1. orthorhombic HgInPdPt in Pmmm, No. 47, at 16 GPa: DFT-LDA density of states within about 0.2 eV of the Fermi level 0.423 states/eV per atom, mean Fermi velocity 6.758 10⁵ m/s
2. Ti2Fe7 in Fmmm: EAM (force field) shear modulus (Hill average) 68.37 GPa, Young's modulus (Hill average) 180.5 GPa, Poisson's ratio (Hill average) 0.320, longitudinal speed of sound in a polycrystal 6.086 km/s, transverse speed of sound in a polycrystal 3.133 km/s, elastic Debye temperature 445.5 K
3. Mg6TiS8 in Fm-3m: HSE06 hybrid DFT volume 18 Å³ per atom
4. Ni4Cu5Sn3 in P3m1, -0.5% biaxial strain in the (11-20) plane: r2SCAN meta-GGA volume 13 Å³ per atom
5. AgCu7 in P-6m2, at 6 GPa: r2SCAN meta-GGA change in volume -4.245 %
6. tetragonal AlCo$_{2}$Pd$_{2}$Ti$_{2}$Zn in P-4m2, No. 115: SevenNet-0 (machine-learned potential) lowest optical phonon at the zone centre (negative if imaginary) 66.29 cm⁻¹
7. MnVSe3 in P21/m: r²SCAN+rVV10 (remark: doubtful: so small a gap may close between the k-points) theoretical band gap 0.0 eV
8. tetragonal Ac$_{2}$O$_{4}$Zn in I4/mmm, No. 139, +1% biaxial strain in the (001) plane: DFT (PBEsol) electron effective mass 0.49 electron masses
9. YMnFeGe2 in I-4m2, no. 119, +1.5% biaxial strain in the (001) plane: HSE06 hybrid DFT density of states within about 0.2 eV of the Fermi level 0.388 states/eV per atom, spin polarisation near the Fermi level -26.32 %, largest spin moment on one atom 3.598 μB
10. cubic Co$_{2}$GeRe in Fm-3m, No. 225: DFT-LDA magnetic moment 0.4 μB per atom
11. Cs2SrTe2O8 in R-3m: HSE06 hybrid DFT theoretical smallest direct gap 4.802 eV
12. CS2 in P42/mnm, at 2 GPa: rVV10 volume 22 Å³ per atom
13. Ga2SiO5 in Pnma: DFT (PBEsol) electron effective mass 0.34 electron masses
14. tetragonal CdGeIn$_{2}$P$_{4}$ in I-42m, No. 121: evGW@r²SCAN theoretical smallest direct gap 1.660 eV
15. tetragonal Mg$_{2}$Sc$_{2}$Ti in I4/mmm, No. 139: PET-OMAD-S (machine-learned potential) (remark: doubtful: it relaxed to a cell whose proportions differ from the given one's by over 8%) elastic constant C44 44.64 GPa, Poisson's ratio (Hill average) 0.287, longitudinal speed of sound in a polycrystal 5.353 km/s, transverse speed of sound in a polycrystal 2.924 km/s, elastic Debye temperature 349.1 K
16. tetragonal IrLa$_{2}$O$_{5}$ in I4/m, No. 87: r2SCAN meta-GGA lattice constant a 9.110 Å, lattice constant c 5.699 Å, density 7.723 g/cm³, mean distance to the nearest neighbour 2.102 Å, shortest distance from Ir to its first shell of neighbours 1.931 Å, longest distance from Ir to its first shell of neighbours 1.931 Å